DFT results

We ran MACE-MPA-0 (machine-learned potential) on SrMgAg2Zn2 (P-3m1) and found that its mean atomic volume is 22 Å^3/atom.
We ran r²SCAN+SOC on the point defect As_Ge in Pd7InGe2 (Fmmm) (1 in every 6 substituted) (remark: doubtful: it includes the strain energy of another functional's geometry) and found that its substitution energy is 0.2 eV.
We ran hybrid DFT (HSE06) on SnPd7Te8 (P3m1) (dopants close together) and found that its density of states within about 0.4 eV of the Fermi energy is 0.440 states/eV per atom.
We ran DFT-PBEsol on a neutral In-on-Hf antisite (site 2 of 2) in Hf2InTe4 (P2/m) (28-atom cell, from the pure elements) and found that its ΔEf is 1.7 eV.
When the point defect V_Y^{×} (6-fold site) in Y4GaN3 (P6_3/mmc) (48 atoms per supercell, pure elements as reference) is calculated with DFT (LDA) (remark: doubtful: it includes the strain energy of another functional's geometry), the ΔEf is 5.4 eV.
When Sc4AsTe3 (I4/mmm) is calculated with hybrid DFT (HSE06) (remark: doubtful: it includes the strain energy of another functional's geometry), the formation enthalpy is -1.3 eV atom⁻¹.
We ran hybrid DFT (HSE06) on Fe2Si (P-3m1) and found that its density of states within about 0.4 eV of the Fermi energy is 0.376 states/eV per atom, its spin polarisation near the Fermi level is -23.18 % and its highest spin magnetic moment among all atomic sites is 2.966 μB.
When Hf2Ti7MnNb2N12 (Cm) (dopants close together) is calculated with DFT (r2SCAN), the density of states within about 0.4 eV of the Fermi energy is 0.390 states/eV per atom, the spin polarisation near the Fermi level is -1.38 %, the cell spin magnetic moment is 8.544 μB and the highest spin magnetic moment among all atomic sites is 3.965 μB.
When Y3Pd2Zn (P4/mmm) is calculated with DFT (r2SCAN), the lattice parameter a is 3.544 Å and the c lattice constant is 10.39 Å.
We ran DFT-PBEsol on Fe9Pt2Ni (P4/mmm) and found that its density of states within about 0.4 eV of the Fermi energy is 1.195 states/eV per atom, its spin polarisation near the Fermi level is -29.55 % and its highest spin magnetic moment among all atomic sites is 2.682 μB.
When CaCo2As2 (100) (P4/nmm) (film 8.1 angstroms in thickness) is calculated with DFT (r2SCAN) (remark: doubtful), the workfunction is 4.0 eV.
When the point defect Cu_Cd (site 3 of 4) in ordered Mg0.125Cd0.5Zn0.375S (Cm) (doped with 12.5% copper) is calculated with vdW-DF-C09 (remark: doubtful: the moment doesn't fit the electron count, so bands are partly filled on this k-mesh), the cell spin magnetic moment is 0.556 μB and the highest spin magnetic moment among all atomic sites is 0.186 μB.
When ordered Ca2Co2Si0.5Ge0.5N (C2/m) is calculated with mBEEF (remark: doubtful: it includes the strain energy of another functional's geometry), the formation enthalpy is -0.6 eV atom⁻¹.
When Mg3Ga (111) (Pm-3m) (film 7.5 angstroms in thickness) is calculated with DFT (LDA), the workfunction is 4.1 eV.
When 6R-tantalum(IV) sulfide (R3m) is calculated with DFT (LDA), the density of states within about 0.4 eV of the Fermi energy is 0.527 states/eV per atom.
When Na2ZnSnS4 (I-42m) is calculated with hybrid DFT (HSE06), the mean atomic volume is 25 Å^3/atom.
We ran DFT (r2SCAN) on a neutral Pt vacancy (11-fold site) in Pt5AlSn (P4/mmm) (28-atom cell, from the pure elements) and found that its ΔEf is 1.3 eV.
When the point defect Cu_Pd in MoPd2 (I4/mmm) (1 in every 18 substituted) is calculated with hybrid DFT (HSE06), the substitution energy is 0.5 eV.
When K2PdF3Cl (Amm2) is calculated with WC (remark: doubtful), the calculated largest gap near EF is 2.133 eV.
We ran DFT (r2SCAN) on the point defect F_i^{×} in MgCd5S6 (R3) (24-atom supercell) and found that its maximum atomic displacement in the host lattice is 0.406 Å.
When the point defect Mn_Cu in Co2PtCu2 (C2/m) (1 in every 14 substituted) is calculated with DFT-PBEsol, the density of states within about 0.4 eV of the Fermi energy is 0.924 states/eV per atom, the spin polarisation near the Fermi level is -47.44 %, the cell spin magnetic moment is 26.98 μB and the highest spin magnetic moment among all atomic sites is 3.101 μB.
When the point defect V_Al^{×} (next to 10 Mg) in BaMg9Al3 (P-1) (26-atom supercell) is calculated with r²SCAN+SOC, the density of states within about 0.4 eV of the Fermi energy is 0.382 states/eV per atom.
We ran DFT-PBEsol on ScAuZnIn (F-43m) and found that its K0 is 102 GPa.
We ran PBEsol+D3 on a neutral Ba vacancy (10-fold site) in Ba3InS4Cl (I4/mcm) (36-atom cell) (remark: doubtful: the moment doesn't fit the electron count, so bands are partly filled on this k-mesh) and found that its cell spin magnetic moment is 1.757 μB and its highest spin magnetic moment among all atomic sites is 0.142 μB.